In₂Sn₅ in Immm, (100) surface plane, film thickness 5.0 Å by WC (remark: doubtful) => density of states within about 0.2 eV of the Fermi level 0.644 states/eV per atom
LaYRu2Si2 in P4mm by DFT-PBEsol => lattice constant a 4.187 Å, lattice constant c 6.776 Å
ScPd₆Ga₂ in C2/m, (110) surface plane, film thickness 7.7 Å by DFT (r2SCAN) => mean distance to the nearest neighbour 2.545 Å, distance between the film's outermost nuclei 5.992 Å, shortest distance between two atoms 2.506 Å
SrPdZnGe₂ in I4̄m2 by DFT (LDA) (remark: doubtful: it includes the strain energy of another functional's geometry) => formation energy -0.6 eV per atom
Sc₃AuAl₂, (110) film, ~10 Å thick, outermost Al replaced by Zn by HISS+SOC => calculated band gap 0.0 eV
BaSrBiF₂ in I4mm, (100) surface plane, film thickness 6.2 Å by DFT (LDA) => work function 1.8 eV
CrSi in P4/nmm, (101) surface, 10.3 Å film by PET-OMat-S (machine-learned potential) => surface energy 2.6 J/m²
Ca₂Zn₄Ga₃Si in P4̄m2 by r2SCAN+D4 (remark: doubtful) => density of states within about 0.4 eV of the Fermi level 0.281 states/eV per atom
K2RuCl4Br2 in I4/mmm by DFT (LDA) => net magnetic moment 0.2 μB per atom
ScZnSn in Pnma, (010) surface, 6.4 Å film by r2SCAN+SOC => work function 4.1 eV
Sr₂VInAl₂S₈ in P4̄2m by TASK => largest spin moment on one atom 2.092 μB
rhombohedral Sb₂Te₃, Cr_Sb defect, 1 of 14 replaced by HSE06+D3(BJ) (remark: doubtful: the step to a band edge, which was taken from another method's bands, may not hold here) => calculated widest gap near the Fermi level 0.235 eV, calculated gap between filled and empty levels 0.235 eV [measured: undoped Sb2Te3 (rhombohedral, R-3m): band gap = 0.3 eV]
FrOsF₆ in R3̄, (112̄0) surface plane, film thickness 12.1 Å by r2SCAN+D3(BJ)-ATM => ionization potential 7.3 eV
Rh₂ZnSn₄ in R3̄m, (101̄1) surface plane, film thickness 11.1 Å by DFT (r2SCAN) => mean distance to the nearest neighbour 2.628 Å, distance between the film's outermost nuclei 9.779 Å, shortest distance between two atoms 2.556 Å
CoAgAl₂ in I4̄m2, (100) surface plane, film thickness 9.1 Å by r2SCAN+rVV10 => work function 4.6 eV
CsBC₂F₈ in P2₁/m, Cl_F defect (site 2 of 5), 1 of 16 replaced by DFT (r2SCAN) => lattice constant a 6.046 Å, lattice constant b 7.435 Å, lattice constant c 8.281 Å, mean distance from the doped site to its nearest neighbour 1.784 Å, change in volume per atom 4.657 %
MgHfFe4 in F-43m, neutral Fe-on-Hf antisite, 24-atom cell by optB86b-vdW => density of states within about 0.4 eV of the Fermi level 0.879 states/eV per atom, spin polarisation near the Fermi level 2.46 %, net spin moment of the cell 26.36 μB, largest spin moment on one atom 2.557 μB
Y₃PdAg₂ in P3̄m1, (112̄0) surface plane, film thickness 7.5 Å by r2SCAN+SOC => density of states within about 0.2 eV of the Fermi level 0.844 states/eV per atom
VCr₃ in Cmcm, (001) surface plane, film thickness 4.0 Å by PET-OMat-S (machine-learned potential) => surface energy 3.0 J/m²
Sc₅Fe in C2/m, (100) surface plane, film thickness 5.1 Å by DFT (r2SCAN) => density of states within about 0.2 eV of the Fermi level 1.309 states/eV per atom
SiAs, sheet by DFT (r2SCAN) => electron affinity 3.7 eV
CuCo₂As₂O₈ in P1̄, (001) surface plane, film thickness 12.4 Å by DFT (r2SCAN) => surface energy 0.5 J/m²
U₂O₂Te in I4/mmm by vdW-DF2 => net magnetic moment 1.2 μB per atom
Ba₂CuAsO in P2₁/m by hybrid DFT (HSE06) => shear modulus (Hill average) 28.78 GPa, Young's modulus (Hill average) 72.84 GPa, Poisson's ratio (Hill average) 0.265, longitudinal speed of sound in a polycrystal 3.950 km/s, transverse speed of sound in a polycrystal 2.232 km/s, elastic Debye temperature 253.9 K
ordered LuTa₀.₅Nb₀.₅O₄ in P2 by DFT (r2SCAN) (remark: doubtful) => mean electron effective mass 4.45 electron masses
Ni₃GeS₄ in I4̄2m, Cr_Ni defect (site 1 of 2), 1 of 12 replaced by BEEF-vdW => density of states within about 0.4 eV of the Fermi level 0.757 states/eV per atom, spin polarisation near the Fermi level 6.22 %, largest spin moment on one atom 2.691 μB
Ti₅Sn₃ in P6₃/mcm, Sb_Sn defect, 1 of 12 replaced by DFT (r2SCAN) => density of states within about 0.4 eV of the Fermi level 0.845 states/eV per atom
Hf₃RhCo₂ in P4/mmm, Al_Co defect, 1 of 8 replaced by DFT-PBEsol => lattice constant a 3.147 Å, lattice constant c 9.684 Å, mean distance from the doped site to its 8 nearest neighbours 2.774 Å, change in volume per atom 1.915 %
enargite-type Cu₃PSe₄, Te_P defect, 1 of 4 replaced by DFT (LDA) (remark: doubtful: it includes the strain energy of another functional's geometry) => substitution energy 1.3 eV
RuCu₃Zn₄ in P4/mmm, Al_Zn defect, 1 of 16 replaced by DFT-PBEsol => density of states within about 0.4 eV of the Fermi level 0.388 states/eV per atom
BaOsCoO₆ in P312, neutral Coᵢ defect, 27-site supercell by r2SCAN+rVV10 => net spin moment of the cell 0.000 μB, largest spin moment on one atom 0.029 μB
SrPdBi₂O₆ in R3, Na_Sr defect, 1 of 4 replaced by RS-DDH => calculated gap between filled and empty levels 1.095 eV, net spin moment of the cell 1 μB, largest spin moment on one atom 0.160 μB